## GePb3C3Sn (Cm)
DFT (PBEsol) results
density of states within about 0.4 eV of the Fermi level: 0.105 states/eV per atom
highest zone-centre vibration of the computed cell: 544.7 cm⁻¹

## Nb2CoAl8 (P4/mmm)
DFT (LDA) results
density of states within about 0.4 eV of the Fermi level: 0.514 states/eV per atom